At the PBEsol ΔSCF on r2SCAN+rVV10 geometries level, a Cl atom (bonded to Si of the surface; one of 2 alike) of reacted ZrCl4 (split into Cl2Zr (on N and Si) and 2 × Cl (on Si)) on pristine (101̄0) facet of β-phase Si₃N₄ (coverage 0.76 per nm²) (remark: not checked against measurements; other products may be lower) shows a Cl 2p3/2 binding energy shift relative to Cl bonded to Zr in gas-phase ZrCl₄ of -0.73 eV.